Computed values

- Sr$_{4}$NiO$_{6}$ in R$\bar{3}$c: HSE06 computed maximum gap around the Fermi energy 2.901 eV, computed occupied-unoccupied gap 2.901 eV